First-principles data

rhombohedral Fe2Co2Ge (iron cobalt germanide) (R-3m, No. 166) by DFT-r2SCAN -> net moment 1.63 μB per atom
hexagonal BiPd2Te2 (bismuth palladium telluride) (P6_3/mmc, No. 194), (0001) surface plane by r²SCAN+rVV10 -> surface energy 0.33 J/m²
tetragonal CuInSnS4 (copper indium tin sulfide) (P4_322, No. 95) by DFT-r2SCAN -> electronic permittivity by r2SCAN 8.56
rhombohedral intermetallic Ti2Ni3Cu3 (R32, No. 155) by DFT-r2SCAN -> net moment 0.00 μB per atom
monoclinic Tl2Cu2Zr3Se8 (thallium copper zirconium selenide) (C2/m, No. 12) by r²SCAN+rVV10 -> shear modulus 23 GPa, Young's modulus 58 GPa
Ti8N5 (P-4m2), dilute Li solute by DFT-r2SCAN -> heat of solution of Li 0.70 eV, heat of solution of Li at saturation 0.70 eV, change of volume by one atom of Li -0.9 Å³
tetragonal Ni12SiAs3 (P4/mmm, No. 123) by DFT-r2SCAN -> shear modulus 75 GPa, Young's modulus 202 GPa
rhombohedral TlLaTe2 (thallium lanthanum telluride) (R-3m, No. 166), (0001) surface plane by DFT-r2SCAN -> adsorption energy of O by r2SCAN 0.722 eV, adsorption energy of OOH by r2SCAN 4.30 eV, adsorption energy of O less that of OOH by r2SCAN -3.57 eV